DFT results

At the r2SCAN+SOC level, GaInCu2Te2Se2 [C2, monoclinic] (remark: The undoped crystal's own electrons and holes change the coefficient by 10 μV/K or more up to 10¹⁹ per cm³ at 600 K and up to 10¹⁹ at 900 K, and the second set's often at heavier doping and lower temperature too. Those values, of which some even have their sign reversed, hang on the gap, and on giving electrons and holes the same relaxation time. r2SCAN usually makes a gap too narrow. HSE06 gives these bands a gap of 0.84 eV) shows a undoped carriers of each sign (300 K) of 1.1e+16 per cm³, a undoped carriers of each sign (600 K) of 5.5e+17 per cm³ and a undoped carriers of each sign (900 K) of 3.1e+18 per cm³.
According to r2SCAN+SOC, AsTeSe [C2/m, monoclinic] (remark: The undoped crystal's own electrons and holes change the coefficient by 10 μV/K or more up to 10¹⁹ per cm³ at 600 K and up to 10¹⁹ at 900 K, and the second set's often at heavier doping and lower temperature too. Those values hang on the gap, and on giving electrons and holes the same relaxation time. r2SCAN usually makes a gap too narrow. HSE06 gives these bands a gap of 0.43 eV) has a undoped carriers of each sign (300 K) of 7.9e+16 per cm³, a undoped carriers of each sign (600 K) of 2.6e+18 per cm³ and a undoped carriers of each sign (900 K) of 1.5e+19 per cm³.